## Mo$_3$VNb(110) slab in Cmcm, No. 63, 8.5 Å thick film
DFT (r2SCAN) results
work function φ: 4.20 eV